DFT results

We ran r²SCAN on YLuSi2O7 (C2/m) and found that its d_min(Y–first shell) is 2.241 Å and its distance from Y to its farthest first-shell neighbor is 2.334 Å.
We ran GGA-PBE on M'-YTaO4 and found that its d_min(Y–first shell) is 2.287 Å and its distance from Y to its farthest first-shell neighbor is 2.599 Å.